1. ScC [Pnma], (100) surface, ending in Sc over Sc and 4 C: r2SCAN work function 2.42 eV
2. Ba2SmCu3O6 [P4/mmm], (100) facet, top layer Cu2.5O3 (out of Cu3O4), then Ba2SmO2: r2SCAN work function 5.12 eV
3. Mg3WO6 [R-3], F replacing O (F_O), at (0.02, 0.2, 0.4), Wyckoff 18f: r2SCAN with HSE06 band edges (remark: further charges may be stable) zero phonon line (hole capture at charge 0) 3.58 eV, relaxation energy (hole capture at charge 0) 1.19 eV, mean phonon energy (hole capture at charge 0) 75 meV, lower bound on the Huang Rhys factor (hole capture at charge 0) 15.8, classical barrier to nonradiative capture (hole capture at charge 0) 1.20 eV, emission peak if radiative (hole capture at charge 0) 2.39 eV
4. AlxMo1−xN (x = 0.75) [P6_3mc], substitutionally disordered alloy: r2SCAN mean nearest neighbour distances (Al–N) 1.90 Å, mean nearest neighbour distances (Mo–N) 2.09 Å
5. MnPO3F·2H2O [P-1]: r2SCAN+U+rVV10 layer electron affinity 1.30 eV, layer thickness between outermost nuclei 7.42 Å, layer spacing in the crystal 7.62 Å, shortest contact between layers 1.90 Å
6. indium monophosphide, Cd–C complex (Cd_In–C_P): HSE06 (remark: C_P–Cd_In(+2) can rearrange into a lower defect; the host may rearrange around C_P–Cd_In(+2); C_P–Cd_In can rearrange into a lower defect) binding energy (positive if they attract) (C_P(-1) + Cd_In(-1) + 4 h⁺ → C_P–Cd_In(+2)) 0.41 eV
7. LaPd2In [P6_3/mmc], (0001) facet, top layer a half-occupied layer of Pd, then La: r2SCAN work function 3.33 eV
8. alpha-aluminum(III) oxide, Zn–La complex (Zn_Al–La_Al): HSE06 (remark: another spin is within 0.1 eV) net spin moment (charge +1) 2 μB
9. Hf2Fe12P7 [P-6], (0001) facet, top layer HfFe6P4, then HfFe6P3 and, on the other side, top layer HfFe6P3, then HfFe6P4: r2SCAN mean surface energy 2.33 J/m², mean tensile surface stress averaged over directions -0.5 N/m
10. α-quartz silicon(IV) oxide, vacancy–Mg complex (Vac_O–Mg_Si): r2SCAN (remark: the host may rearrange around Mg_Si(0)) binding energy (positive if they attract) (Mg_Si(0) + v_O(0) → Mg_Si–v_O(0)) 5.36 eV
11. Na2BeGeO4 [P2_1/c], (10-2) facet, top layer Na, then O, from the bulk band edges: r2SCAN ionization potential 5.58 eV
12. Hf3SiO8 [I-42m], Hf self-interstitial (Hf_i): r2SCAN with HSE06 band edges (remark: further charges may be stable) zero phonon line (hole capture at charge +2) 3.41 eV, relaxation energy (hole capture at charge +2) 0.66 eV, mean phonon energy (hole capture at charge +2) 70 meV, lower bound on the Huang Rhys factor (hole capture at charge +2) 9.4, classical barrier to nonradiative capture (hole capture at charge +2) 2.89 eV, emission peak if radiative (hole capture at charge +2) 2.75 eV
13. wurtzite BeO [P63mc], N on O's site: HSE06 transition level above valence band (+3/+2) 0.45 eV, transition level below conduction band (+3/+2) 9.12 eV, transition level above valence band (+2/+1) 0.66 eV, transition level below conduction band (+2/+1) 8.92 eV, transition level above valence band (+1/0) 1.28 eV, transition level below conduction band (+1/0) 8.30 eV
14. Mo2B3 [Cmcm], (110) facet, top layer Mo, then Mo and B: r2SCAN surface energy 2.92 J/m²
15. BaIn2O4 [P2_1/c], N replacing O (N_O), 4e Wyckoff site, (x, y, z) = (0.46, 0.6, 0.19): r2SCAN with HSE06 band edges unpaired electrons (charge +1) 0.00, unpaired electrons (charge 0) 1, unpaired electrons (charge -1) 0.00
16. Ni2FeO4 [Fd-3m], (111) facet, top layer a half-occupied layer of Ni, then Fe: r2SCAN moment within spheres of topmost atoms (Ni) 1.34 μB, moment within spheres of topmost atoms (Fe) 3.35 μB
17. Cu2InAlSe3S [P1], (100) facet, top layer Cu, then Se, from the bulk band edges: HSE06 ionization potential 5.90 eV
18. CdSnF6 [R-3], Al on Sn's site: r2SCAN with HSE06 band edges (remark: further charges may be stable) transition level above valence band (0/-1) 3.07 eV, transition level below conduction band (0/-1) 3.18 eV
19. GdPSe2S2 [P-1]: r2SCAN+rVV10 layer thickness between outermost nuclei 5.30 Å, layer spacing in the crystal 6.87 Å, shortest contact between layers 3.63 Å
20. PtCuSn2 [P-3m1], (10-11) facet, top layer Sn, then Cu: r2SCAN work function 4.42 eV
21. ErCu4Al8 [I4/mmm], (110) facet, top layer a half-occupied layer of ErCu2, then 2 Al: r2SCAN outer atoms move out from slab middle (Cu) -0.31 Å, outer atoms move out from slab middle (Er) -0.22 Å
22. Nb3Te0.75Bi0.25 [Pm-3n], substitutionally disordered alloy: r2SCAN volume 18.5 Å³ per atom
23. Cu3As0.5Fe0.5S4 [I-42m], substitutionally disordered alloy: r2SCAN volume 17.9 Å³ per atom
24. Ca3SnTe4 [P4/mmm], vacant Te site (Vac_Te), Wyckoff position 1d (0.5, 0.5, 0.5): r2SCAN+rVV10 with HSE06 band edges emission width at 300 K (hole capture at charge -1) 0.33 eV